First-principles data

At the HSE06 level, Ba5Hf4S13 [I4/mmm] shows an ε∞ of 6.69, an index of refraction of 2.59, a birefringence Δn of 0.063, a normal-incidence reflectivity from ε∞ of 0.196 and an electronic polarizability of 87.5 Å³ per formula unit.
At the r2SCAN and r2SCAN+rVV10 level, monoclinic Ba2SrCaS4 [P2/m] shows an ε∞ of 4.49, a lattice contribution to the static dielectric constant of 7.56, an index of refraction of 2.12, a birefringence Δn of 0.010, a normal-incidence reflectivity from ε∞ of 0.129 and an electronic polarizability of 29.5 Å³ per formula unit.
At the r2SCAN level, monoclinic RbUO3Cl [P21/m] shows an ε∞ of 3.32, a lattice contribution to the static dielectric constant of 6.75, an index of refraction of 1.82, a birefringence Δn of 0.349, a normal-incidence reflectivity from ε∞ of 0.085 and an electronic polarizability of 13.3 Å³ per formula unit.
At the HSE06 level, ferroelectric CsH2PO4 shows an ε∞ of 2.27, an index of refraction of 1.51, a birefringence Δn of 0.025, a normal-incidence reflectivity from ε∞ of 0.041 and an electronic polarizability of 8.33 Å³ per formula unit. Experimentally, CsH2PO4 (P21/m) has a refractive index of 1.508 (at 589 nm, least principal value, optical microscopy).
At the HSE06 level, tetragonal RhSnRuO6 [P42nm] shows an ε∞ of 8.77, an index of refraction of 2.96, a birefringence Δn of 0.027, a normal-incidence reflectivity from ε∞ of 0.245 and an electronic polarizability of 17.1 Å³ per formula unit.
According to HSE06, NdHo3S6 [P21/m] has an ε∞ of 6.05, an index of refraction of 2.46, a birefringence Δn of 0.040, a normal-incidence reflectivity from ε∞ of 0.178 and an electronic polarizability of 35.0 Å³ per formula unit.
At the r2SCAN+U level, LaCoSeO6 [P312] shows an ε∞ of 4.49, a lattice contribution to the static dielectric constant of 9.99, an index of refraction of 2.12, a birefringence Δn of 0.164, a normal-incidence reflectivity from ε∞ of 0.129 and an electronic polarizability of 13.9 Å³ per formula unit.
At the r2SCAN level, triclinic Ti3TeO8 [P1] shows an ε∞ of 3.52, a lattice contribution to the static dielectric constant of 6.04, an index of refraction of 1.88, a birefringence Δn of 0.221, a normal-incidence reflectivity from ε∞ of 0.093 and an electronic polarizability of 23.8 Å³ per formula unit.